DFT results

AuSbAsBr (R3m) was studied in PBE+D3(BJ), where its density of states within about 0.2 eV of the Fermi level equals 0.629 states/eV per atom and its mean Fermi velocity equals 5.281 10⁵ m/s.
sodium gold antimonide (NaAu4Sb2) (R-3m) was studied in r2SCAN, where its density of states within about 0.2 eV of the Fermi level equals 0.250 states/eV per atom.
Within LDA, IrCu2 (P-3m1) is found to have a density of states within about 0.2 eV of the Fermi level of 0.707 states/eV per atom.
rhombohedral Ni3Se2 (R32) (biaxial ε_∥ = -0.5%, (0001) plane) was studied in revPBE, where its density of states within about 0.2 eV of the Fermi level equals 0.406 states/eV per atom.
Within WC, tantalum molybdenum carbide (Ta2MoC3) (P-3m1) is found to have a density of states within about 0.2 eV of the Fermi level of 0.423 states/eV per atom.
intermetallic CuAg2Sn (Fm-3m) was studied in PBEsol, where its density of states within about 0.2 eV of the Fermi level equals 0.211 states/eV per atom and its mean Fermi velocity equals 12.15 10⁵ m/s.
strontium magnesium osmium oxide (Sr2MgOsO6) (Fm-3m) (+4.5% shear, axes [110] and [001]) was studied in PBE, where its density of states within about 0.2 eV of the Fermi level equals 0.352 states/eV per atom, its spin polarisation near the Fermi level equals 75.82 % and its largest spin moment on one atom equals 1.262 μB.
Within rSCAN, intermetallic ReZn (Pm-3m) (cell parameters taken from MnZn) is found to have a density of states within about 0.2 eV of the Fermi level of 0.900 states/eV per atom and a mean Fermi velocity of 5.524 10⁵ m/s.